First-principles data

Task: estimate the PBE+D3 result for a (101̄0) slab of wurtzite tin carbide (d_slab = 15.4 Å, hydrogen termination) (remark: doubtful: it includes the strain energy of another functional's geometry).
Answer: surface energy relative to the bulk and H2 molecules -0.017 J/m²

Experimentally, undoped ZnSnP2 (I-42d) has a band gap of 1.66 eV (298 K, direct).
Task: estimate the HSE06 result for a neutral V(P) center in ordered chalcopyrite zinc tin phosphide (supercell size: 32 atoms) (remark: doubtful).
Answer: calculated widest gap near the Fermi level 0.697 eV and net spin moment of the cell 1 μB

Task: estimate the PBE+D3(BJ) result for the hafnium tantalum selenide HfTaSe₄ in P2/m, no. 10.
Answer: density of states within about 0.2 eV of the Fermi level 0.355 states/eV per atom

Q: What does LDA give for an atomically thin sheet of Mo1 Se1 Te1 in P6₃mc, no. 186 (1-layer slab)?
A: The calculated band gap is 1.40 eV.

Task: estimate the PBE+D2 result for a (100) slab of FeB-type titanium monosilicide (9.7 Å slab).
Answer: work function 2.97 eV

Task: estimate the PBEsol result for the (10-10) surface of KAgBr2 in P-3m1 (14.7 Å film).
Answer: ionization potential 5.33 eV

In experiments on bulk GaN (zincblende, F-43m), the band gap is 3.24 eV (300 K, direct).
Task: estimate the GLLB-SC result for the (110) surface of zinc-blende GaN in F-43m (6.4 Å film).
Answer: calculated band gap 3.41 eV

Task: estimate the AM05 result for a neutral Fe-on-Ni antisite (next to 4 Ni and 8 Pt) in FePt4Ni3 in P-4m2 (32-atom cell).
Answer: density of states within about 0.4 eV of the Fermi level 1.172 states/eV per atom, spin polarisation near the Fermi level -31.53 %, net spin moment of the cell 27.37 μB and largest spin moment on one atom 2.921 μB

Q: What does PBE give for ordered Ga₀.₂Al₀.₈N in C2/m, no. 12?
A: The bulk modulus is 244 GPa.

Task: estimate the PBE+D3(BJ) result for an atomically thin sheet of 3R-tungsten disulphide in R3m, no. 160 (5 ML) (remark: doubtful).
Answer: electron affinity 3.90 eV

Q: What does PBE give for a (112̄0) slab of Nb-Co-Cu-Sn compound Nb₂CoCuSn₂ in P3m1, no. 156 (8.7 Å slab)?
A: The work function is 4.49 eV.

Q: What does PBEsol give for As2 B3 Sb1 in P3m1, no. 156?
A: The formation energy is 0.17 eV/atom.

Q: What does r2SCAN give for a (100) slab of ordered Si₀.₅Sn₀.₅ in Pmm2, no. 25 (d_slab = 6.4 Å, hydrogen termination)?
A: The calculated band gap is 1.59 eV.

Q: What does LDA give for a (001) slab of MnP-type palladium monosilicide in Pnma, no. 62 (12.1 Å slab)?
A: The surface energy is 1.92 J/m2.

Q: What does PBEsol give for HfZrGe2O8 in I-4 (remark: doubtful)?
A: The hole mass (harmonic mean over directions) is 2.371 m_e.

Q: What does MACE-MPA-0+D3(BJ) (machine-learned potential) give for a (112̄0) slab of ordered Mg₀.₅Cd₀.₅Se in R3m, no. 160 (6.4 Å slab)?
A: The surface energy is 0.56 J/m2.

Q: What does PBEsol give for a neutral Cl vacancy in K2BrCl in P4/mmm (32-atom cell, from the pure elements)?
A: The formation energy is 4.44 eV.

Task: estimate the r2SCAN+D3(BJ) result for an atomically thin sheet of indium monotelluride in P6₃/mmc, no. 194 (1-layer slab).
Answer: mean distance to the nearest neighbour 2.815 Å, height between the outermost atoms 5.549 Å and lattice constant a 4.311 Å

Q: What does PBEsol give for a (110) slab of hafnium tantalum carbide HfTaC₂ in P4/mmm, no. 123 (6.8 Å slab)?
A: The calculated band gap is 0.00 eV.

Q: What does SCAN give for AlB2-type scandium diboride in P6/mmm, no. 191?
A: The density of states within about 0.2 eV of the Fermi level is 0.277 states/eV per atom and the mean Fermi velocity is 6.296 10⁵ m/s.

Task: estimate the HSE06@PBE result for the gallium aluminum arsenide GaAl₂As₃ in Imm2, no. 44.
Answer: calculated band gap 2.06 eV

Experimentally, Cu0.8Au0.2 (alloy) has a mean surface energy of 1.16 J/m² (1123 K).
Task: estimate the LDA result for a (101̄1) slab of Au-Cu compound AuCu₄ in R3̄m, no. 166 (9.2 Å slab).
Answer: surface energy 1.52 J/m2

Q: What does PBE give for the (110) surface of Mn2AuAl in Pmmm (4.5 Å film)?
A: The work function is 4.50 eV.

Task: estimate the HSE06@PBE result for a (112̄0) slab of ordered Hg₀.₅Zn₀.₅S in P3m1, no. 156 (4.0 Å slab).
Answer: ionization potential 6.86 eV